1. Cs2CuAsCl6 in Fm-3m, on the lattice of Cs2CuAsBr6: DFT-HSE06 calculated VBM–CBM gap 2.0 eV